{"formula": "SnBiSbTe₄", "sg": "R3m, No. 160", "xc": "r2SCAN+rVV10", "formation energy [eV/atom]": -0.2}